Calculated properties

r2SCAN+rVV10 gives a freestanding (100)-oriented HfO2 thin film 6 cation layers thick, cut from the ferroelectric orthorhombic Pca2_1 phase (2 In_Hf (2nd cation layer) + 1 V_O per 1×2 cell, cell area 51 Å², clean slab, polar axis ∥ [001]) (remark: not checked against measurements) a solution energy per In from bixbyite-type (C-type) In2O3, precipitating monoclinic HfO2 of 0.720 eV per In and a Δ(E_vac,near − E_vac,far) on doping (faces near to and far from the dopants) of -0.38 eV. r2SCAN+rVV10 predicts that a free-standing (101) slab of tetragonal (P42/nmc) Hf0.5Zr0.5O2 with 6 cation layers (indices on the 3.6×3.6×5.2 Å cell, Hf/Zr in alternate planes, no passivation, 2 In_Hf and 1 V_O per 45 Å² supercell, dopants in the top cation layer) (remark: not checked against measurements; includes the doped film's leaving its phase) has a solution energy per In from bixbyite-type (C-type) In2O3, precipitating monoclinic HfO2 of -0.273 eV per In and a Δ(E_vac,near − E_vac,far) on doping (faces near to and far from the dopants) of 1.86 eV.